Calculated properties

Calculations on a complex of Ga-site Mn and Li at an interstitial site (Mn_Ga–Li_i) in hexagonal gallium(III) nitride (charge 0, spin 5/2, about Cs symmetry, nucleus: Mn with 4 N at 1.99 to 2.15 Å and 1 Li at 2.31 Å, part of the defect and with the most spin) with PBEsol on HSE06 geometries (remark: not checked against measurements) yield a ⁵⁵Mn quadrupole coupling constant CQ of -39.9 MHz.